Calculated properties

DFT-PBEsol run on cubic SrHfO3 [Pm-3m] finished: relative energy vs. the P4/mbm polymorph = 24.71 meV/atom